Computed values

According to PBEsol, Ni₄Ge [P1̄, No. 2] has an E_f of -0.2 eV atom⁻¹.

At the HSE06 level, Ca₂Ir₄InGe₃ [P4̄m2, No. 115] (under uniaxial strain of -2.4% in the [001] direction) shows a mean density of states in a window of roughly ±0.2 eV centred on E_F of 0.329 states/eV per atom, a strain-induced change in total energy of 2.662 meV/atom and a uniaxial stress (+ tensile, − compressive) of -2.329 GPa.

According to r²SCAN, UAu₂ [Cmmm, No. 65] has a magnetic moment of 0.0 μ_B/atom.

At the PET-OMat-S (machine-learned potential) level, orthorhombic tridymite (SiO2) [C2221] (-1% uniaxial strain along [100]) shows a strain-induced change in total energy of 0.297 meV/atom and a uniaxial stress (+ tensile, − compressive) of -0.597 GPa.